Calculated properties

[GGA-PBEsol] Co2MnPd8 (C2/m): atomic volume = 13.8 Å³ per atom